Computed values

Calculations on Ga-site Ti (TiGa) (site 1 of 2) in monoclinic SrGa4O7 [C2/c, No. 15] (1 out of 8) with DFT-HSE06 (remark: doubtful: it includes the strain energy of another functional's geometry) yield a substitutional energy of -2.47 eV.
Calculations on Hf-site Nb (NbHf) (site 1 of 2) in monoclinic Hf2WTiO8 [Pm, No. 6] (1 out of 4) with vdW-DF-C09 (remark: doubtful: it includes the strain energy of another functional's geometry) yield a substitutional energy of 2.95 eV.
Calculations on Ba-site La (LaBa) in rhombohedral Ba2PbB6O12 [R-3, No. 148] (1 out of 4) with optB88-vdW (remark: doubtful: it includes the strain energy of another functional's geometry) yield a substitutional energy of 0.92 eV.
Calculations on In-site Zn (ZnIn) (site 1 of 6) in monoclinic Au5Ag4In6 [Cm, No. 8] (1 out of 18) with PET-OMat-S (machine-learned potential) yield a substitutional energy of 0.40 eV.